Calculated properties

threefold vacancy beside Sr in HfO2, 4 nm on 1 nm of SiO2 with a dipole of +0.2 V / VASP (PBEsol, Makov-Payne) / E_binding: 1.79 eV / threshold drift as log₁₀(ΔVTH/1 mV): 1.51 / log10 of the gate leakage current density in A/cm²: -2.70 / decimal logarithm of the random telegraph signal noise in µV: 3.19